DFT-r2SCAN gives intermetallic Nb6W5Rh (Immm) a heat of formation of -0.11 eV per atom.

DFT-r2SCAN predicts that SC16 GaAs has a heat of formation of -0.29 eV per atom. Experiment gives GaAs (F-43m) a formation enthalpy of -17 kcal/mol, or -0.369 eV/atom (298 K).

DFT-r2SCAN predicts that the thorium carbide Th2C (Fd-3m) has a heat of formation of -0.25 eV per atom.

DFT-r2SCAN gives intermetallic NbAuAl2 (P4/mmm) a heat of formation of -0.32 eV per atom.

DFT-r2SCAN predicts that the dysprosium nickel antimonide Dy5Ni2Sb (I4/mcm) has a heat of formation of -0.59 eV per atom.

r²SCAN+rVV10 predicts that the vanadium oxide V2O5 (C2/m) has a heat of formation of -2.49 eV per atom. Experimentally, V2O5 (orthorhombic, Pmmn) has a formation enthalpy of -1551 kJ/mol (298 K).

DFT-r2SCAN gives YNbGe (P4/nmm) a heat of formation of -0.76 eV per atom.

DFT-r2SCAN predicts that NiSn2 (Fm-3m) has a heat of formation of -0.13 eV per atom.

DFT-r2SCAN gives τ-boride Zr2Co21B6 a heat of formation of -0.20 eV per atom.

r²SCAN+rVV10 predicts that K3GeTe3 (C2/c) has a heat of formation of -0.95 eV per atom.

r²SCAN+U predicts that Na3Cu(CO3)(PO4) (P21/m) has a heat of formation of -2.04 eV per atom.

DFT-r2SCAN predicts that the copper chromium telluride Cu3Cr4Te8 (Imm2) has a heat of formation of -0.36 eV per atom.

DFT-r2SCAN predicts that intermetallic RbGa3 (I-4m2) has a heat of formation of -0.22 eV per atom.

DFT-r2SCAN predicts that intermetallic MnCo3Ga4 (I4/mmm) has a heat of formation of -0.12 eV per atom.

DFT-r2SCAN gives intermetallic PaPt2Al (P63/mmc) a heat of formation of -1.11 eV per atom.

DFT-r2SCAN gives ZrTa2B6 (P6/mmm) a heat of formation of -0.82 eV per atom.

r²SCAN+U gives the titanium vanadium oxide Ti2VO4 (C2/m) a heat of formation of -2.84 eV per atom.

r²SCAN+rVV10 predicts that hexagonal Al4SiC4 has a heat of formation of -0.20 eV per atom.

DFT-r2SCAN gives BiAlTeO6 (P312) a heat of formation of -1.83 eV per atom.

DFT-r2SCAN predicts that the titanium chromium carbide TiCrC2 (P63/mmc) has a heat of formation of -0.43 eV per atom.

rev-vdW-DF2 gives the rubidium rhodium telluride Rb2Rh3Te6 (C2/m) a heat of formation of -0.52 eV per atom.

r²SCAN+U gives the radium calcium iron oxide RaCaFe4O7 (Cc) a heat of formation of -2.09 eV per atom.

DFT-r2SCAN gives the calcium titanium tin oxide CaTi2SnO6 (Amm2) a heat of formation of -2.97 eV per atom.

DFT-r2SCAN gives the cerium rhodium germanide CeRhGe (Pnma) a heat of formation of -0.95 eV per atom.

DFT-r2SCAN gives the yttrium nickel silicide YNi2Si2 (I4/mmm) a heat of formation of -0.87 eV per atom.

DFT-r2SCAN predicts that the strontium manganese titanium oxide Sr3MnTiO7 (Cmcm) has a heat of formation of -3.07 eV per atom.

DFT-r2SCAN gives Cd2Ge2As3P (C2) a heat of formation of -0.15 eV per atom.

DFT-HSE06 predicts that FeSeO4 (Cmcm) has a heat of formation of -1.02 eV per atom.

DFT-r2SCAN predicts that Zr3Te2 (I4/mmm) has a heat of formation of -0.84 eV per atom.

DFT-r2SCAN gives intermetallic Zr3Pd4Bi4 (I-42m) a heat of formation of -0.60 eV per atom.

DFT-r2SCAN gives the niobium manganese germanide NbMnGe (P-62m) a heat of formation of -0.44 eV per atom.

DFT-r2SCAN gives Ca3PCl3 (Pm-3m) a heat of formation of -2.32 eV per atom.